Simulation summary

## ScZrGe4 (Amm2), (010) surface, 5.7 Å film
PET-MAD-S 1.6 (machine-learned potential) results
surface energy: 1.69 J/m²